DFT (r2SCAN) predicts that a Zn atom (bonded to 4 O; 3.50 Å from the defect) at an O vacancy (charge +2; the missing O was bonded to 3 Ga and 1 Zn; nearest metals Ga at 2.1 Å, Zn at 2.3 Å, Ga at 2.4 Å, Ga at 2.4 Å and Ga at 3.1 Å) in amorphous InGaZnO4 of low density (5.53 g/cm³) (remark: not checked against measurements; a learned potential made the glass; without the cell's charged background, about 0.2 eV higher per unit of positive charge; with the core hole its sign may differ) has an initial-state Zn 1s binding-energy shift (relative to its element's mean in the defect-free film) of 0.44 eV and an initial-state Zn 1s binding-energy shift (relative to the same atom without the defect) of 0.26 eV. hybrid DFT (HSE06) predicts that the hydrogen–germanium complex (H_i–Ge_Si) in Si (spin magnetic moments of 0 and 1 μB in charge states +1 and 0, respectively) (remark: one charge is never the lowest (negative U)) has a transition level above valence band (+1/0) of 0.97 eV and a transition level below conduction band (+1/0) of 0.18 eV. RPBE//rev-vdW-DF2 gives the dissociation of SiH2OC(CF3)(CHC(CF3)(O))* into hfac* and SiH2* on the Cu(111) surface (hfac: hexafluoroacetylacetonate) (remark: not checked against measurements) a reaction energy (each species adsorbed separately) of 0.73 eV. rev-vdW-DF2//r2SCAN+rVV10 predicts that the reaction N-H* + Mo(NtBu)2(NMe2)2 → N-Mo(NtBu)2(NMe2)* + HNMe2 (Mo(NtBu)2(NMe2)2 = bis(tert-butylimido)bis(dimethylamido)molybdenum) on AlN(0001), with NH2 on three in four of the top Al atoms and NH3 on the rest (1.00 nm² cell) (remark: r2SCAN+rVV10 missed its lab check on barriers; a lower path may exist; crowded by its periodic images; the polar slab has an unscreened field) has an activation barrier (from the adsorbed state) of 1.35 eV. DFT (r2SCAN) predicts that an O atom (bonded to 3 In and 1 Zn; 2.88 Å from the defect) at an O vacancy holding one H (charge -1; as H on metal; the missing O was bonded to 3 In; nearest metals Ga at 1.6 Å, In at 2.1 Å, In at 2.1 Å, In at 2.2 Å and In at 3.9 Å) in amorphous In-Ga-Zn-O (In:Ga:Zn = 10:1:1) (remark: not checked against measurements; a learned potential made the glass; it may ionize in a larger cell; metals trap two of the electrons, and in HSE06 such forms are almost never as stable as charge +1; without the cell's charged background, about 0.2 eV higher per unit of positive charge; with the core hole its sign may differ) has an initial-state O 1s binding-energy shift (relative to its element's mean in the defect-free film) of 0.25 eV and an initial-state O 1s binding-energy shift (relative to the same atom without the defect) of -0.02 eV. DFT (r2SCAN) predicts that an O atom (bonded to 4 In; 3.96 Å from the defect) at an O vacancy holding one H (charge -1; as H on metal; the missing O was bonded to 4 In; nearest metals Ga at 1.7 Å, In at 1.7 Å, In at 1.8 Å, In at 3.2 Å and Zn at 3.6 Å) in amorphous In-Ga-Zn-O (In:Ga:Zn = 4:1:1) (remark: not checked against measurements; a learned potential made the glass; it may ionize in a larger cell; metals trap two of the electrons, and in HSE06 such forms are almost never as stable as charge +1; without the cell's charged background, about 0.2 eV higher per unit of positive charge; with the core hole its sign may differ) has an initial-state O 1s binding-energy shift (relative to its element's mean in the defect-free film) of -0.01 eV and an initial-state O 1s binding-energy shift (relative to the same atom without the defect) of 0.08 eV. HSE06 ΔSCF predicts that an O atom (bonded to 3 Ga at 1.86 to 1.93 Å; 4.7 Å into the amorphous InGaZnO4 from the interface) in a stack of amorphous HfO2 on an amorphous InGaZnO4 substrate (remark: atoms' shifts narrowly missed their lab check; one small model of the interface) has a core-level O 1s binding-energy shift (relative to the mean line inside the amorphous InGaZnO4) of 1.12 eV. DFT (r2SCAN) predicts that HfO2 (Pca2₁) (coherent (nucleation-free) switching through Pbcm, oxygen shifting across the cation planes, (001) film, -3% biaxial strain) (remark: not checked against measurements) has a switching barrier of 162.3 meV per formula unit and a spontaneous polarization (half the charge switched along c) of 67.0 μC/cm².